| Crystal | Symmetry | System | Method | Remark | Result |
|---|---|---|---|---|---|
| dissociation of adsorbed (CH3)2NNH2 into adsorbed CH3N(CH2)NH2 and H on Cl-precovered Rh(111) (6.0 Cl atoms per nm²) | - | slab cell with a surface area of 1.01 nm² | harmonic transition-state theory on rev-vdW-DF2 | this method missed its lab check on clean surfaces' barriers; any barrier to entering the layer is left out; may be too fast, as any rise to the separated fragments isn't counted | log10 of the reactive sticking probability at 300 °C, assuming no blocking by the layer 0.0 |
| aqueous [Ga(C10H13N2O8)(H2O)] | - | octahedral, singlet, ligand bound by 2 amine N and 3 carboxyl O, protonated at carboxyl O; ligand, in any protonation state: ethylenediaminetetraacetate | ωB97M-V/SMD//B3LYP-D4 with 12 explicit outer waters | - | Σq_IAO(outer H2O) -0.10 e |
| β-gallium sesquioxide | - | missing Ga atom paired with Ga-site Hf, 4-fold O-coordinated Ga site (mean distance 1.84 Å) and 4-fold O-coordinated Ga site (mean distance 1.84 Å), total magnetic moment 2 μB for q = 0 and 1 μB for q = -1 | DFT (r2SCAN) | it has rearranged away from the named sites; one charge is never the lowest (negative U) | generalised configuration coordinate offset ΔQ between the 0 and -1 charge states 2.60 amu^½ Å; largest atomic displacement between the 0 and -1 charge states 0.20 Å |
| monoclinic zirconium(IV) oxide | - | O-site N paired with Zr-site Mg, charge 0, spin 1/2, on the O site with 3 Zr at a mean 2.09 Å, about C1 symmetry, nucleus: Zr with 7 O at 2.06 to 2.28 Å, 3.02 Å from the atom with the most spin | PBEsol on HSE06 geometries | the isotropic part is numerically unsure by about 3 MHz; the isotropic part lacks core polarization | ⁹¹Zr Fermi contact term A_iso -15.1 MHz |
| rock-salt GaN co-doped with 12.5 at.% Zn and 4.17 at.% W (cation basis) | - | zero stress, one Ga40Zn6W2N48 special quasirandom structure (SQS) | DFT (PBEsol) | not checked against measurements | a-axis lattice parameter 4.249 Å |
| aqueous-phase oxidation of the Ge-Ge bond of GeH2(GeH3)-GeH3 (Ge cluster model) by H2O2 + F⁻ | - | microsolvated by 3 additional waters, 1 M etchant with its components preassociated, oxidation in a single step | ωB97M-V/SMD//B3LYP-D4 | this method missed its lab check; ωB97M-V's barriers for Ge and SiGe are far above those from measured etch rates | decadic logarithm of the Eyring–Polanyi rate per bond in s⁻¹ at 25 °C with the pre-formed etchant complex at 1 mol dm⁻³ -16.5 |
| pseudomorphic Si0.5Ge0.5 layer on the Si(001) substrate | - | Si atom (bonded to 3 Si at 2.35 to 2.49 Å; 2.0 Å from the defect's centre; 7.7 Å into the Si0.5Ge0.5 from the other interface) at a Ge vacancy (charge -1; spin moment 1 μB; 7.8 Å into the Si0.5Ge0.5 from the interface) in a stack | hybrid DFT (HSE06) | one small model of the interface | IAO atomic charge of silicon in the electronic ground state 0.01 e |
| isolated Ag adatom on Ir(100) | - | - | r2SCAN+rVV10 | this method missed its lab check on metal adatoms | adatom binding energy relative to the free atom (negative = bound) -3.563 eV |
| a-GaZnO (Ga:Zn = 1:2) | - | O atom (bonded to 1 Ga and 2 Zn; 3.74 Å from the defect) at an O vacancy holding two H (charge +2; as one H on metal and a hydroxyl; the missing O was bonded to 1 Ga and 3 Zn; nearest metals Ga at 1.7 Å, Zn at 2.1 Å, Zn at 2.3 Å, Zn at 2.9 Å and Ga at 3.4 Å) | DFT (r2SCAN) | not checked against measurements; a learned potential made the glass; without the cell's charged background, about 0.2 eV higher per unit of positive charge; with the core hole its sign may differ | O 1s binding energy shift without final-state effects, relative to the O average in the defect-free film 0.61 eV; defect-induced initial-state shift in the O 1s binding energy of the same atom 0.30 eV |
| hydroxylated α-Al2O3(0001) surface (15.3 bridging OH nm⁻²) | - | reaction O-H* + CoCp(CO)2 → O-Co(CO)2* + CpH (first ligand exchange), in-plane supercell area 1.37 nm² | rev-vdW-DF2//r2SCAN+rVV10 | not checked against measurements; includes a rearrangement after desorption; other bonds change too | product desorption energy -0.98 eV |
| atomic H adsorbed on Ru(0001) precovered with 9.8 H per nm² | - | 1.02 nm² cell | rev-vdW-DF2 | this method missed its lab check on clean surfaces | formation energy relative to H2(g) -0.53 eV; change in E_ads with respect to the pristine surface (positive = less strongly bound) 0.09 eV |
| antiferrodistortive strontium titanium trioxide | - | Ti-site Pt, charge -1, spin 1/2, about C1 symmetry, nucleus: Ti with 6 O at 1.79 to 2.03 Å, 3.93 Å from the atom with the most spin | hybrid DFT (HSE06) | not checked against measurements; some of the distortion may be the host's own | nuclear quadrupole coupling constant CQ of ⁴⁷Ti -26.9 MHz; quadrupole asymmetry parameter 0.13 |
| Si-Cl bond scission by HF in the halogen-etched Si model cluster Si(SiH3)3-Cl in water | - | no further explicit waters, etchant at 1 mol/L, direct path with no adduct | ωB97M-V/C-PCM//B3LYP-D4 | this method missed its lab check | Gibbs free energy of the reactant complex relative to the separated reactants at 25 °C 20.7 kJ/mol; G(TS) − G(separated reactants) at 25 °C for forming Si-F, breaking Si-Cl and transferring H 151.8 kJ/mol; G_rel of the product complex (25 °C, reference: infinitely separated reactants) 9.5 kJ/mol |
| o-hafnium(IV) oxide | Pca21, orthorhombic | Hf-site Zr paired with Hf-site Ta, charge -1, spin 1, about C1 symmetry, nucleus: Ta with 7 O at 2.12 to 2.30 Å, part of the defect and with the most spin | hybrid DFT (HSE06) | transition-metal guests' couplings missed their lab check; the electron may be partly the host's own; the orbital term is left out, and may be large; the isotropic part lacks core polarization; in a test radical the isotropic part was over 25% off the all-electron value | tantalum-181 axial hyperfine constant (A∥ − a)/2 15.7 MHz |
| gaseous AlH2Cl | - | name: chlorodihydridoaluminium | G0W0@ωB97X-D3(BJ)//ωB97X-D3(BJ) | - | ionization energy of occupied level 1, counted from the highest, degenerate levels grouped 11.5 eV |
| α-cristobalite SiO2(101) with 4.9 single silanols per nm² | - | etch step (*CH2)(*O)2SiF + HF(g) + NH3(g) → (*CH2)(*O)SiF2 + *OH + NH3(g) (HF breaking the Si-O back bond, with NH3 as the proton's relay; CH2 in place of one of the site's O neighbours), 1.63 nm² cell | HSE06-D3(BJ)//r2SCAN+rVV10 with a ωB97M-V cluster correction | r2SCAN+rVV10 missed its lab check on barriers; a better way to the gas may need less; a higher saddle may lie on the way; a proton is already shared or passed in the adsorbed state | overall Ea (max. rise from any state to a later one, incl. desorption) 1.97 eV |